transition-state theory on RPBE with r2SCAN+rVV10's prefactor gives a single Ag adatom at a B step (with a triangular microfacet) of Au(111) (remark: the same calculation in r2SCAN+rVV10 missed its lab check on barriers; only a scale, as the barrier is under 3 kT) a rate constant k(25 °C) per path for terrace hops of 9.7e+10 s⁻¹, a rate constant k(100 °C) per path for terrace hops of 1.6e+11 s⁻¹, a rate constant k(250 °C) per path for terrace hops of 3e+11 s⁻¹ and a rate constant k(400 °C) per path for terrace hops of 4.2e+11 s⁻¹. DFT-r2SCAN predicts that an O vacancy holding one H (charge +1) in non-crystalline In-Ga oxide of metal composition In:Ga = 3:1 (remark: not checked against measurements; a learned potential made the glass; with the core hole its sign may differ; some sites aren't minima in HSE06; some sites include a lasting rearrangement of the glass) has a 1σ scatter of initial-state O 1s core-level binding-energy shifts over 24 sites, each averaged over the O within 4 Å of the defect, with respect to the same atoms in the defect-free structure of 0.07 eV. ωB97M-V/C-PCM//B3LYP-D4 gives the aqueous cleavage of the Sn-O bond of Sn(OH)F2-OSn(OH)3 (a cluster model of SnO2) by HF (3 further explicit waters, etchant at 1 mol/L, a path on which the metal first binds the new group) (remark: this method missed its lab check; the change with temperature is unreliable; the metal has fewer neighbors than in many solids, so may react far more easily than its film; the metal may hold too few waters; ωB97M-V's barriers on metals are below measured ones; forms with a further bridge, which can be much lower, were left out) a log10 of the per-bond transition state theory rate in s⁻¹ at 80 °C in 1 M etchant of 2.7. (RPA+rSE)@PBEsol//r2SCAN+rVV10 predicts that the reaction O(surface) + 2 HCl(g) → 2 Cl(surface) + H2O(g) on α-Al2O3(1-102) (initially bare) after replacement of 6.6 O/nm² with 2 Cl per O (1.22 nm² cell) (remark: not checked against measurements; a rebuilt layer, which a real surface needn't reach) has an integral reaction energy at this coverage, averaged from zero coverage of -0.52 eV.